Calculated properties

HfSiGe2 (P-4m2)
functional: LAK
D(E) averaged from about 0.2 eV below to about 0.2 eV above E<sub>F</sub>: 0.182 states/eV per atom
average band velocity magnitude at E<sub>F</sub>: 2.584 10⁵ m/s

N<sub>2</sub>O<sub>3</sub>Ti<sub>3</sub> (Cmcm, no. 63)
functional: PBE0
theoretical bandgap: 3.48 eV

VRhO3 (R3c)
functional: PBE+U
total magnetic moment per atom: 0.40 μB/atom

tetragonal HfNbO₆Sr₂ (P4/mmm)
functional: rVV10
formation energy per atom: -3.26 eV atom⁻¹

O<sub>4</sub>Sc<sub>2</sub>Zn (Fd-3m, no. 227)
functional: DFT (LDA)
direction-averaged hole mass m<sub>h</sub> (harmonic mean): 0.928 m0

Ni<sub>2</sub>O<sub>4</sub>Zn (Imma, no. 74), uniaxial [100] strain of -1.5%
functional: DFT-PBEsol
D(E) averaged from about 0.4 eV below to about 0.4 eV above E<sub>F</sub>: 0.548 states/eV per atom
spin polarisation near the Fermi level: 14.14 %
maximum site-projected spin moment: 0.984 μB
E<sub>strained</sub> − E<sub>unstrained</sub>: 0.924 meV per atom
σ<sub>uniaxial</sub> (tensile > 0): -2.235 GPa

MgO<sub>8</sub>SnV<sub>2</sub> (Amm2, no. 38)
functional: DFT-PBEsol
remark: doubtful: it includes the strain energy of another functional's geometry
formation energy per atom: -2.03 eV atom⁻¹

Au<sub>2</sub>BaSe<sub>4</sub> (I4<sub>1</sub>/a, no. 88)
functional: MACE-MPA-0 (machine-learned potential)
remark: doubtful: it relaxed to a cell whose proportions differ from the given one's by over 8%
lowest zone-centre optic mode frequency (negative when imaginary): 35.02 1/cm